Task: estimate the r²SCAN result for Ta2Si in I4/mcm (+2.4% biaxial strain in (110), no Poisson relaxation).
Answer: lowest optical phonon at the zone centre (negative if imaginary) 95.83 cm⁻¹